[HSE06 hybrid DFT] monoclinic SrRuP2O8 (space group C2/m, no. 12), substitutional arsenic impurity at the phosphorus site (As(P)), 1 in 6 (remark: doubtful): calculated maximum gap around the Fermi energy = 1.968 eV
[HSE06 hybrid DFT] MnCo2 (space group Cmcm): electronic DOS in a window of about ±0.2 eV centered on the Fermi energy = 0.655 states/eV per atom
[DFT (PBEsol)] ZrAuGe2 (space group P4/nmm), Si substituting for Ge (next to 4 Ge and 4 Zr), 1 in 16: substitution energy E_sub = 0.04 eV
[DFT-LDA] trigonal TiMoSe3Te (space group P3m1, no. 156): electronic DOS in a window of about ±0.4 eV centered on the Fermi energy = 0.392 states/eV per atom